DFT results

At the r²SCAN level, SrCuF4 [I4/mcm] (at 300 K) shows a cubic forces at classical thermal displacements percent of harmonic of 21, a four phonon percent of heat carrying phonons scattering of 16 and a tunnelling percent of conductivity of 9.

At the r²SCAN level, NaIO2F2 [Cmcm] (at 300 K) shows a cubic forces at classical thermal displacements percent of harmonic of 17, a four phonon percent of heat carrying phonons scattering of 33 and a tunnelling percent of conductivity of 20.

At the r2SCAN+rVV10 level, CsYCdSe3 [Cmcm] (at 600 K) shows a cubic forces at classical thermal displacements percent of harmonic of 30, a four phonon percent of heat carrying phonons scattering of 24 and a tunnelling percent of conductivity of 18.

According to r²SCAN, ordered Mg0.5Zn0.5S [I-42d] (at 300 K) has a cubic forces at classical thermal displacements percent of harmonic of 21, a four phonon percent of heat carrying phonons scattering of 9 and a tunnelling percent of conductivity of 1.

According to r²SCAN, HfTi7N8 [Fm-3m] (at 600 K) has a cubic forces at classical thermal displacements percent of harmonic of 20 and a four phonon percent of heat carrying phonons scattering of 17.

At the r2SCAN+rVV10 level, Hf(SeO3)2 [R3] (at 300 K) shows a cubic forces at classical thermal displacements percent of harmonic of 15, a four phonon percent of heat carrying phonons scattering of 23 and a tunnelling percent of conductivity of 12.

At the r2SCAN+U level, MnCr2TeO8 [Cmmm] (at 600 K) shows a cubic forces at classical thermal displacements percent of harmonic of 18, a four phonon percent of heat carrying phonons scattering of 8 and a tunnelling percent of conductivity of 3.

At the r2SCAN+rVV10 level, GeP2S6 [R3] (at 600 K) shows a cubic forces at classical thermal displacements percent of harmonic of 22, a four phonon percent of heat carrying phonons scattering of 9 and a tunnelling percent of conductivity of 5.

At the r²SCAN level, half-Heusler TaFeSb (at 300 K) shows a cubic forces at classical thermal displacements percent of harmonic of 10, a four phonon percent of heat carrying phonons scattering of 3 and a tunnelling percent of conductivity of 0.00.

At the r²SCAN level, Na3Ca2TaO6 [Fddd] (at 600 K) shows a cubic forces at classical thermal displacements percent of harmonic of 24, a four phonon percent of heat carrying phonons scattering of 14 and a tunnelling percent of conductivity of 24.

At the r²SCAN level, CaY2ZrO6 [R3] (at 600 K) shows a cubic forces at classical thermal displacements percent of harmonic of 21, a four phonon percent of heat carrying phonons scattering of 6 and a tunnelling percent of conductivity of 12.

At the r2SCAN+U level, SrFe2(P2O7)2 [P-1] (at 300 K) shows a cubic forces at classical thermal displacements percent of harmonic of 13, a four phonon percent of heat carrying phonons scattering of 14 and a tunnelling percent of conductivity of 15.